DFT results

Compound	Symmetry	Case	Method	Remark	Result
BaHfC2	R3m	-	PBE	doubtful: it includes the strain energy of another functional's geometry	enthalpy of formation 0.68 eV per atom
tetragonal ordered ZnS0.8Se0.2	I-4m2, no. 119	-1.2% isotropic strain within the (001) plane	r2SCAN	-	V/N 20.0 Å³/atom
rhombohedral ordered AgLiTa1.5Nb0.5O6	R3, no. 146	+0.8% isotropic strain within the (0001) plane	PET-OMat-S (machine-learned potential)	-	V/N 12.0 Å³/atom
trigonal ordered Hf0.5Zr0.5S2	P-3m1, no. 164	(0001) in-plane biaxial strain of +1.6%, no out-of-plane cell relaxation	LDA	-	strain energy 5.509 meV/atom; mean biaxial stress (tension positive) 2.661 GPa